rock-salt GaN with 12.5% of the cations replaced by Mg and 4.17% of the N atoms removed for charge neutrality (stress-free, one quasi-random Ga42Mg6N46 cell) was studied in r2SCAN+rVV10, where its mean Bader charge of Ga equals 1.71 e, its mean Bader charge of Mg equals 1.72 e and its mean Bader charge of N equals -1.79 e. Within r2SCAN+rVV10, wurtzite GaN with Gd on 33.3% of the cation sites (stress-free, one quasi-random Ga32Gd16N48 cell) is found to have a mean Bader charge of Ga of 1.61 e, a mean Bader charge of Gd of 1.88 e and a mean Bader charge of N of -1.70 e. gallium-doped HfO₂ in the polar Pca2_1 phase, Ga on 18.8% of cation sites with compensating V_O on 4.69% of O sites (stress-free, one quasi-random Hf26Ga6O61 cell) was studied in r2SCAN+rVV10, where its mean Bader charge of Ga equals 1.99 e, its mean Bader charge of Hf equals 2.72 e and its mean Bader charge of O equals -1.36 e. the P21/c monoclinic phase of Hf₀.₅Zr₀.₅O₂ with Ga dopants at 6.25% of cation sites and charge-neutralizing O vacancies at 1.56% of sites (stress-free, one quasi-random Hf15Zr15Ga2O63 cell) was studied in r2SCAN+rVV10, where its mean Bader charge of Ga equals 2.00 e, its mean Bader charge of Hf equals 2.72 e, its mean Bader charge of Zr equals 2.68 e and its mean Bader charge of O equals -1.35 e. GaN with 6.25% cation-site B doping in the layered-hexagonal (h-BN-type) phase, layers held planar (stress-free, one quasi-random Ga45B3N48 cell) was studied in r2SCAN+rVV10, where its mean Bader charge of Ga equals 1.70 e, its mean Bader charge of B equals 2.26 e and its mean Bader charge of N equals -1.73 e. Within r2SCAN+rVV10, layered hexagonal (held flat) GaN with Nd on 8.33% of the cation sites (stress-free, one quasi-random Ga44Nd4N48 cell) is found to have a mean Bader charge of Ga of 1.68 e, a mean Bader charge of Nd of 1.89 e and a mean Bader charge of N of -1.70 e. Within r2SCAN+rVV10, sphalerite-structure GaN:Sc (58.3 at.% of cations) (stress-free, one quasi-random Sc28Ga20N48 cell) is found to have a mean Bader charge of Ga of 1.60 e, a mean Bader charge of Sc of 1.87 e and a mean Bader charge of N of -1.76 e. Within r2SCAN+rVV10, wurtzite GaN with In on 4.17% of the cation sites (stress-free, one quasi-random Ga46In2N48 cell) is found to have a mean Bader charge of Ga of 1.67 e, a mean Bader charge of In of 1.58 e and a mean Bader charge of N of -1.66 e. zinc blende GaN with La on 4.17% of the cation sites (stress-free, one quasi-random Ga46La2N48 cell) was studied in r2SCAN+rVV10, where its mean Bader charge of Ga equals 1.64 e, its mean Bader charge of La equals 1.84 e and its mean Bader charge of N equals -1.65 e. Within r2SCAN+rVV10, wurtzite GaN with Mg on 8.33% of the cation sites and Zr on 8.33% of the cation sites (stress-free, one quasi-random Ga40Mg4Zr4N48 cell) is found to have a mean Bader charge of Ga of 1.65 e, a mean Bader charge of Mg of 1.70 e, a mean Bader charge of Zr of 2.30 e and a mean Bader charge of N of -1.71 e. GaN with 33.3% cation-site Lu doping in the layered-hexagonal (h-BN-type) phase, layers held planar (stress-free, one quasi-random Ga32Lu16N48 cell) was studied in r2SCAN+rVV10, where its mean Bader charge of Ga equals 1.65 e, its mean Bader charge of Lu equals 1.95 e and its mean Bader charge of N equals -1.75 e. wurtzite GaN co-doped with Zn (16.7% of cation sites) and Ti (16.7% of cation sites) ((0001) film at +2% biaxial strain, one quasi-random Ga32Zn8Ti8N48 cell) was studied in r2SCAN+rVV10, where its mean Bader charge of Ga equals 1.66 e, its mean Bader charge of Zn equals 1.12 e, its mean Bader charge of Ti equals 2.04 e and its mean Bader charge of N equals -1.63 e. sphalerite-structure GaN:Sc (29.2 at.% of cations) (stress-free, one quasi-random Ga34Sc14N48 cell) was studied in r2SCAN+rVV10, where its mean Bader charge of Ga equals 1.62 e, its mean Bader charge of Sc equals 1.88 e and its mean Bader charge of N equals -1.70 e. Within r2SCAN+rVV10, wurtzite GaN with La on 8.33% of the cation sites ((0001) film at 0% biaxial strain, one quasi-random Ga44La4N48 cell) is found to have a mean Bader charge of Ga of 1.65 e, a mean Bader charge of La of 1.85 e and a mean Bader charge of N of -1.66 e. wurtzite GaN co-doped with Li (2.08% of cation sites) and Hf (4.17% of cation sites) (stress-free, one quasi-random Ga45Hf2LiN48 cell) was studied in r2SCAN+rVV10, where its mean Bader charge of Ga equals 1.66 e, its mean Bader charge of Hf equals 2.34 e, its mean Bader charge of Li equals 0.87 e and its mean Bader charge of N equals -1.68 e. a random zinc-blende Ga0.75Al0.25Sb alloy was studied in r²SCAN, where its mean Bader charge of Ga equals 0.39 e, its mean Bader charge of Al equals 1.82 e and its mean Bader charge of Sb equals -0.75 e. Within r2SCAN+rVV10, sphalerite-structure GaN:(Ca,Si) with 25 at.% Ca and 25 at.% Si relative to all cations (stress-free, one quasi-random Ga24Ca12Si12N48 cell) is found to have a mean Bader charge of Ga of 1.61 e, a mean Bader charge of Si of 3.11 e, a mean Bader charge of Ca of 1.44 e and a mean Bader charge of N of -1.94 e. Within r2SCAN+rVV10, zinc blende GaN with Sc on 16.7% of the cation sites (stress-free, one quasi-random Ga40Sc8N48 cell) is found to have a mean Bader charge of Ga of 1.64 e, a mean Bader charge of Sc of 1.88 e and a mean Bader charge of N of -1.68 e. GaN with 16.7% cation-site Gd doping in the layered-hexagonal (h-BN-type) phase, layers held planar (clamped to the wurtzite phase's (0001) plane at -2% biaxial strain, one quasi-random Ga40Gd8N48 cell) was studied in r2SCAN+rVV10, where its mean Bader charge of Ga equals 1.62 e, its mean Bader charge of Gd equals 1.93 e and its mean Bader charge of N equals -1.67 e. wurtzite GaN with 33.3% Sc on the cation sublattice ((0001) film at -2% biaxial strain, one quasi-random Ga32Sc16N48 cell) was studied in r2SCAN+rVV10, where its mean Bader charge of Ga equals 1.65 e, its mean Bader charge of Sc equals 1.88 e and its mean Bader charge of N equals -1.73 e. Within r2SCAN+rVV10, Ga₀.₇₅Sc₀.₂₅N with 8.33% cation-site B doping in the layered-hexagonal (h-BN-type) phase, layers held planar (stress-free, one quasi-random Ga32Sc12B4N48 cell) is found to have a mean Bader charge of Ga of 1.67 e, a mean Bader charge of B of 2.25 e, a mean Bader charge of Sc of 1.90 e and a mean Bader charge of N of -1.77 e. wurtzite-structure GaN (stress-free) was studied in r2SCAN+rVV10, where its mean Bader charge of Ga equals 1.67 e and its mean Bader charge of N equals -1.67 e. Within r2SCAN+rVV10, wurtzite GaN co-doped with Mg (8.33% of cation sites) and Ti (8.33% of cation sites) ((0001) film at +2% biaxial strain, one quasi-random Ga40Mg4Ti4N48 cell) is found to have a mean Bader charge of Ga of 1.65 e, a mean Bader charge of Mg of 1.70 e, a mean Bader charge of Ti of 2.05 e and a mean Bader charge of N of -1.69 e. Within r2SCAN+rVV10, wurtzite GaN co-doped with Mg (16.7% of cation sites) and Hf (16.7% of cation sites) (stress-free, one quasi-random Ga32Mg8Hf8N48 cell) is found to have a mean Bader charge of Ga of 1.65 e, a mean Bader charge of Mg of 1.70 e, a mean Bader charge of Hf of 2.33 e and a mean Bader charge of N of -1.77 e.